{"formula": "Al₅AsSb₄", "sg": "R3m", "xc": "LDA", "remark": "doubtful: it includes the strain energy of another functional's geometry", "formation energy per atom [eV atom⁻¹]": -0.2}
{"formula": "SnInLaY", "sg": "F4̄3m", "xc": "GGA-PBEsol", "cell volume per atom [A^3/atom]": 28}
{"formula": "SnTiHf", "sg": "I4mm", "xc": "GGA-PBEsol", "wavenumber of the lowest-lying optical phonon at the Brillouin zone centre (negative if imaginary) [cm⁻¹]": 147.8, "ρ_ab (phonon-limited, 300 K) [micro-ohm cm]": 75.53, "e-ph resistivity at 300 K (I ∥ c) [micro-ohm cm]": 38.62, "dimensionless electron–phonon coupling λ_el-ph": 0.319, "electronic MFP λ_e (T = 300 K) [nm]": 6.172}
{"formula": "CdZn₃RhSc", "sg": "R3m", "xc": "HSE", "volumetric mass density [g/cm3]": 7.957, "average distance from each atom to its closest neighbor [Å]": 2.673, "lattice parameter along the a axis [Å]": 5.064, "unit-cell parameter c [Å]": 12.87, "mean Zn–neighbor distance (6 nearest neighbors) [Å]": 2.553, "mean Cd–neighbor distance (6 nearest neighbors) [Å]": 2.595}
{"formula": "Ag₈ScHf", "sg": "P4/m", "xc": "MACE-MPA-0 (machine-learned potential)", "bulk elastic modulus [GPa]": 96}
{"formula": "GaInLi₂Se₄", "sg": "I4̄", "case": "at 8 GPa", "xc": "r²SCAN", "lattice parameter along the a axis [Å]": 5.576, "unit-cell parameter c [Å]": 10.94, "volumetric mass density [g/cm3]": 5.021, "average distance from each atom to its closest neighbor [Å]": 2.375, "Se-site bond length averaged over the 4 nearest neighbours [Å]": 2.402}
{"formula": "Cd5Hg2S6Se", "sg": "Imm2", "case": "+2% uniaxial strain along [100], other dimensions held", "xc": "r²SCAN", "wavenumber of the lowest-lying optical phonon at the Brillouin zone centre (negative if imaginary) [cm⁻¹]": 19.85}
{"formula": "AuPdO₂", "sg": "R3̄m", "xc": "HSE12", "cell volume per atom [A^3/atom]": 14}
{"formula": "Ta₂Ge₃", "sg": "I4/mmm", "xc": "GGA-PBEsol", "electrical resistivity at 300 K [micro-ohm cm]": 40}
{"formula": "In₃Au₂", "sg": "P3̄m1", "xc": "MACE-MPA-0 (machine-learned potential)", "remark": "without LO-TO splitting", "highest phonon wavenumber at q = 0 (without LO–TO splitting) [cm⁻¹]": 121}
{"formula": "Al3NPSb", "sg": "P3m1", "case": "on the lattice of Ga3NPSb", "xc": "HISS", "remark": "doubtful", "DOS near E_F (about ±0.2 eV) [states/eV per atom]": 0.132}
{"formula": "Sr₃Na₃AsSb₂", "sg": "P6̄2m", "case": "at 3 GPa", "xc": "r²SCAN", "wavenumber of the lowest-lying optical phonon at the Brillouin zone centre (negative if imaginary) [cm⁻¹]": 93.67, "average high-frequency dielectric constant": 7.675, "mean long-wavelength refractive index": 2.770}
{"formula": "SiTe", "sg": "Cmc2₁", "case": "ε_biax = -1% in the (010) plane", "xc": "rVV10", "cell volume per atom [A^3/atom]": 29}
{"formula": "Au₂Zr₈InMg", "sg": "I4/mmm", "xc": "r²SCAN", "calculated E_gap [eV]": 0.0}
{"formula": "MoCu₂Br₆", "sg": "R3̄", "case": "ε_biax = +2.4% in the (0001) plane", "xc": "PBEsol+DMFT", "maximum PM-phase persistent d-shell moment [μB]": 2.179, "highest instantaneous on-site magnetic moment of the d electrons [μB]": 2.634}
{"formula": "BaTlSe6I", "sg": "P-6m2", "xc": "OFR2", "calculated E_gap [eV]": 0.0}